Compound & Space group & System & Functional & Highest kinetic energy reached by any atom except the primary knock-on atom after a recoil of 6.91 eV [eV] & Highest kinetic energy reached by any atom except the primary knock-on atom after a recoil of 9.95 eV [eV] & Highest kinetic energy reached by any atom except the primary knock-on atom after a recoil of 10.9 eV [eV] & Highest kinetic energy reached by any atom except the primary knock-on atom after a recoil of 11.9 eV [eV] & Highest kinetic energy reached by any atom except the primary knock-on atom after a recoil of 14.3 eV [eV] & Highest kinetic energy reached by any atom except the primary knock-on atom after a recoil of 17.2 eV [eV] \\
\hline
elemental silicon (Si) & Fd$\bar{3}$m & recoil event initiated on the silicon sublattice, bonded to 4 Si, 144-atom cell at 0 K, kicked about 3° off [311], 32° from pointing at a bonded neighbour, on a line that passes 1.2 Å from the Si atom 2.0 Å ahead & r²SCAN molecular dynamics & 2.5 & 3.2 & 3.4 & 3.7 & 4.3 & 4.9 \\